{"formula": "(100)-oriented ordered Cd0.5Hg0.5S surface", "sg": "Pna2_1", "case": "7.2 Å film", "xc": "PBEsol", "calculated E_g [eV]": 1.11}
{"formula": "(11-20)-oriented Pb3Sn2STe4 surface", "sg": "R3m", "case": "8.9 Å film", "xc": "HSE06", "calculated E_g [eV]": 1.39}
{"formula": "TiCoP", "sg": "Pnma", "case": "(010) surface, 7.0 Å film", "xc": "r2SCAN+rVV10", "calculated E_g [eV]": 0.00}
{"formula": "Bi2In2GaSbSe9", "sg": "Cm", "xc": "HSE06+D3", "remark": "doubtful: the cells may differ in a second way, such as a distortion that only some of them made, so their differences needn't come from the stated change", "calculated E_g [eV]": 0.93}
{"formula": "Ta6MnFeIr8", "sg": "Immm", "xc": "OFR2", "calculated E_g [eV]": 0.00}
{"formula": "(110)-oriented RuRh2Pd surface", "sg": "P4/mmm", "case": "7.6 Å film", "xc": "LDA", "calculated E_g [eV]": 0.00}
{"formula": "Cs2LaBiSe4", "sg": "P2/m", "xc": "DD-RSH-CAM", "calculated E_g [eV]": 2.61}
{"formula": "(100)-oriented CuBiO3 surface", "sg": "Pnma", "case": "9.9 Å film", "xc": "vdW-DF-cx", "calculated E_g [eV]": 0.00}
{"formula": "(110)-oriented Nb2FePd surface", "sg": "P4/mmm", "case": "7.9 Å film", "xc": "HSE06", "calculated E_g [eV]": 0.00}
{"formula": "B5P2AsSb2", "sg": "P1", "xc": "PBEsol", "calculated E_g [eV]": 0.88}
{"formula": "Pt3Pd2", "case": "thin (110)-oriented layer, about 8 Å thick ({100} on the underlying cubic axes), with Au for the outermost Pd", "xc": "HISS", "calculated E_g [eV]": 0.00}
{"formula": "ordered Mg0.5Hg0.5PbAs2", "sg": "C2", "xc": "r2SCAN0", "remark": "doubtful: the run may have ended in a false, metastable or unconverged electronic or spin state", "calculated E_g [eV]": 0.58}
{"formula": "Ir3Rh", "sg": "Pm-3m", "case": "(111) surface, 4.4 Å film", "xc": "PBEsol", "calculated E_g [eV]": 0.00}
{"formula": "(100)-oriented BaAu2GaGe surface", "sg": "P4/nmm", "case": "6.9 Å film", "xc": "HSE12s+SOC", "calculated E_g [eV]": 0.00}
{"formula": "Au2Cu", "sg": "Pnma", "case": "(100) surface, 8.3 Å film", "xc": "HSE06", "calculated E_g [eV]": 0.00}
{"formula": "Nb8InHgAl2C4", "sg": "Imm2", "xc": "PBEsol", "calculated E_g [eV]": 0.00}
{"formula": "NbN", "sg": "Pm-3m", "xc": "SOGGA", "calculated E_g [eV]": 0.00, "measured": "NbN (phase not stated): band gap 0 eV (a metal, no gap)"}
{"formula": "(001)-oriented Ca2LaCu4Ga2 surface", "sg": "C2/m", "case": "16.1 Å film", "xc": "HSE06", "calculated E_g [eV]": 0.00}
{"formula": "(100)-oriented Sc2SbS surface", "sg": "Pnma", "case": "9.9 Å film", "xc": "PBEsol", "calculated E_g [eV]": 0.00}
{"formula": "TiZrTaSe6", "sg": "R3", "case": "freestanding sheet, 1 layer", "xc": "HSE06+D3(BJ)", "calculated E_g [eV]": 0.00}
{"formula": "V2Pd2AgAu", "sg": "C2", "xc": "PBEsol", "remark": "doubtful", "calculated E_g [eV]": 0.00}
{"formula": "(010)-oriented SrHN surface", "sg": "Pnma", "case": "3.9 Å film", "xc": "GW (G0W0 from r2SCAN)", "calculated E_g [eV]": 3.11}
{"formula": "(10-10)-oriented CoAg2Cu3 surface", "sg": "P-3m1", "case": "9.2 Å film", "xc": "PBEsol", "calculated E_g [eV]": 0.00}
{"formula": "ordered Cs2Te2.5Se0.5", "sg": "Cm", "xc": "WC", "calculated E_g [eV]": 0.49}